Computed values

formula	space group	system	lab value	theory	remark	result
Sr<sub>3</sub>ZnCuO<sub>5</sub>	Imm2, orthorhombic	-	-	r2SCAN meta-GGA	-	mass density 5.519 g cm⁻³; mean nearest-neighbour distance 2.138 angstrom; a-axis length 3.465 angstrom; b lattice parameter 3.958 angstrom; unit cell dimension c 20.70 angstrom; mean nearest-neighbour (NN) distance of copper for a coordination number of 4 1.961 angstrom
MgMnCo<sub>2</sub>	P4/mmm, tetragonal	(001) in-plane biaxial strain of -0.75%	-	r2SCAN meta-GGA	-	volume 12 A^3/atom
Pt3Cd2Cu	P-3m1	-	-	HISS	-	D(E) averaged from about 0.2 eV below to about 0.2 eV above E<sub>F</sub> 0.390 states/eV per atom
NdNi4In	F-43m	on the lattice of NdNi4Cd	-	DFT (PBEsol)	-	maximum local spin moment 3.017 μ_B
SrAu<sub>2</sub>AgZn<sub>2</sub>	P-3m1, trigonal	-	-	DFT (PBEsol)	-	computed VBM–CBM gap 0.0 eV
Sc<sub>3</sub>RhIn<sub>2</sub>	P4/mmm, tetragonal	-	-	PBEsol+DMFT	-	largest persistent d-electron local moment in the paramagnet 0.066 μ_B; max. d-shell μ<sub>inst</sub> 1.203 μ_B; quasiparticle mass renormalisation 1.027
TiW<sub>2</sub>Sn	Ama2, orthorhombic	-	-	HSE03	-	D(E) averaged from about 0.2 eV below to about 0.2 eV above E<sub>F</sub> 0.234 states/eV per atom
Lu3InS	Pm-3m	-	-	PET-MAD-S 1.6 (machine-learned potential)	-	volume 25 A^3/atom
tungstia (WO<sub>3</sub>)	P2<sub>1</sub>/c, monoclinic	-	WO3 (monoclinic, P21/c): formation enthalpy -842.7 kJ/mol (298 K)	MS0	-	enthalpy of formation -2.2 eV atom⁻¹
TaHfInC	P-3m1, trigonal	-	-	DFT (PBEsol)	without LO-TO splitting	highest phonon wavenumber at q = 0 (without LO–TO splitting) 652 1/cm
Ti<sub>4</sub>NbCo	P4/mmm, tetragonal	-	-	MACE-MPA-0 (machine-learned potential)	doubtful: it relaxed to a cell whose proportions differ from the given one's by over 8%	B<sub>0</sub> 144 GPa
ordered In<sub>0.75</sub>Ga<sub>0.25</sub>P	R3m, rhombohedral	-	-	r2SCAN meta-GGA	without LO-TO splitting	highest phonon wavenumber at q = 0 (without LO–TO splitting) 364 1/cm